First-principles data

Crystal  Symmetry  System  Functional  Remark  Orientationally averaged effective hole mass (harmonic average) [mₑ]  measured
ordered Zr0.25Ti0.75O2  C222, orthorhombic  uniaxial [001] strain of -1.5%  GGA-PBEsol  doubtful  2.425  -
rock-salt SrO  Fm-3m  -  GGA-PBEsol  -  0.822  -
magnesium metatitanate (MgTiO3)  P4mm, tetragonal  -  SCAN  doubtful  1.380  -
ordered Ga0.5Al0.5As  P3m1, trigonal  -  GGA-PBEsol  -  0.162  -
2H-zinc(II) selenide  -  +1.5% biaxial strain parallel to (0001)  DFT-LDA  -  0.212  unstrained ZnSe (F-43m): hole mass 0.6 m_e (density-of-states)
LiPb2LaTi4O12  I4/mmm, tetragonal  -  DFT-LDA  doubtful  1.245  -
GaAl2As3  Imm2, orthorhombic  uniaxial [100] strain of -2.4%  optB88-vdW  -  0.189  -
SrSnS3  P6_3mc, hexagonal  -  r2SCAN+rVV10  -  0.647  -